DFT results

r²SCAN gives Aurivillius-phase SrBi₄Ti₄O₁₅ (Cmc2₁, #36) a calculated Kane energy of the transition across the least direct gap of 0.00 eV.

r²SCAN predicts that hawleyite (CdS) has a calculated Kane energy of the transition across the least direct gap of 8.55 eV.

r²SCAN predicts that tetragonal CuGa₃P₂Se₂ (P4̄m2, #115) has a calculated Kane energy of the transition across the least direct gap of 3.11 eV.

r²SCAN gives monoclinic Cu₂SiS₃ a calculated Kane energy of the transition across the least direct gap of 1.17 eV.

r²SCAN gives inverse perovskite Sr₃SbN (gap: G0W0, wavelength: 193, thickness: 500) a calculated Kane energy of the transition across the least direct gap of 0.46 eV.

r²SCAN predicts that tetragonal KSr₂TaO₅ (I4/mcm, #140) has a calculated Kane energy of the transition across the least direct gap of 0.44 eV.

r²SCAN gives monoclinic RbLaW₂O₈ (C2/m, #12) a calculated Kane energy of the transition across the least direct gap of 0.04 eV.

r2SCAN+rVV10 gives cubic Mg₃ZnTe₄ (P4̄3m, #215) a calculated Kane energy of the transition across the least direct gap of 8.18 eV.

r²SCAN predicts that orthorhombic CuC₂N₃ (Cmcm, #63) has a calculated Kane energy of the transition across the least direct gap of 1.82 eV.

r2SCAN+U gives MgV2O5 (Cmcm) a calculated Kane energy of the transition across the least direct gap of 0.00 eV, a calculated height of the onset of absorption above the band gap of 0.17 eV, a birefringence at 589 nm of 0.245 and a refractive index at 589 nm of 2.14.

r2SCAN+U predicts that monoclinic Mn₅O₈ (C2/m, #12) (gap: HSE06, wavelength: 589, thickness: 50) has a calculated Kane energy of the transition across the least direct gap of 0.22 eV.

r²SCAN gives CaMg2N2 (P-3m1) (gap: HSE06, wavelength: 405, thickness: 500) a calculated Kane energy of the transition across the least direct gap of 4.03 eV.

r²SCAN gives tetragonal Ga₂SiTe (I4̄2d, #122) (gap: HSE06, wavelength: 2000, thickness: 500) a calculated Kane energy of the transition across the least direct gap of 0.00 eV.

r2SCAN+rVV10 predicts that tetragonal SrSn₃Te₄ (P4/mmm, #123) has a calculated Kane energy of the transition across the least direct gap of 1.70 eV.

r2SCAN+rVV10 gives Ge4TeSe3 (Pmn21) a calculated Kane energy of the transition across the least direct gap of 1.38 eV.

r²SCAN gives monoclinic Ga₂Te₃ (Cc, #9) a calculated Kane energy of the transition across the least direct gap of 0.18 eV.